At the G0W0@r²SCAN + r²SCAN relaxation energies level, Sb on Zn's site in ZnInGaO4 [R3m] (remark: an unsure finite-size correction; a charge may not be stable; the host's gap may be too narrow; not converged with the cell's size; not checked against measurements) shows an ε(+3/+2) − E_v of 2.65 eV.